First-principles data

compound; space group; case; theory; longitudinal elastic modulus (AMSET input) [GPa]
wurtzite lithium chloride; -; -; strained cells' stresses (r2SCAN+rVV10); 40
Ba1 Cu1 S3 Y1; Cmcm; -; strained cells' stresses (r2SCAN); 100
Br5 Ca4 P1; C2/m; -; strained cells' stresses (r2SCAN); 43
Bi2 O1 Se2; P4/nmm; temperature: 600, carriers: electrons, doping: 19; strained cells' stresses (r2SCAN+rVV10); 98
Cd2Si2BiAs3; C2; -; strained cells' stresses (r2SCAN); 97
Ba1 Ca1 Sn1; Pnma; temperature: 900, bands: hse06, carriers: electrons, doping: 19; strained cells' stresses (r2SCAN); 56
La2 O5 Sr2; Cmce; temperature: 300, carriers: electrons, doping: 19; r2SCAN; 172
Cs2 Ge1 Se3; C2/m; -; strained cells' stresses (r2SCAN+rVV10); 23
Ba2 O5 W1; Pnma; -; strained cells' stresses (r2SCAN); 154
K2 Mg1 Sb2 Sr1; Pmc2₁; -; strained cells' stresses (r2SCAN+rVV10); 48
As2 Be1; I4₁22; -; strained cells' stresses (r2SCAN); 122
B4 Mo1 Y1; Pbam; -; strained cells' stresses (r2SCAN); 487